Calculated properties

Crystal	Case	Method	Remark	Binding energy of occupied level 2 (counted from the highest, with levels of like energy grouped) [eV]	Binding energy of occupied level 3 (counted from the highest, with levels of like energy grouped) [eV]	Binding energy of occupied level 4 (counted from the highest, with levels of like energy grouped) [eV]	Binding energy of occupied level 5 (counted from the highest, with levels of like energy grouped) [eV]	Binding energy of occupied level 6 (counted from the highest, with levels of like energy grouped) [eV]	Binding energy of occupied level 7 (counted from the highest, with levels of like energy grouped) [eV]
gaseous InMe2(OPh)	name: dimethyl(phenoxo)indium	G0W0@ωB97X-D3(BJ)//ωB97X-D3(BJ)	not checked against measurements	8.8	9.9	10.1	11.1	12.0	12.5